First-principles data

crystal & symmetry & theory & result \\
\hline
Bi$_{2}$O$_{4}$STh & P2/m & HSE & theoretical direct gap E$_{g}$^dir 2.16 eV \\
MnN (001) surface & P4 & RPBE & ΔE_H (RPBE) -0.79 eV; ΔE$_{ads}$(OH) at the RPBE level 0.38 eV; ΔE(*H) − ΔE(*OH) (GGA-RPBE) -1.16 eV \\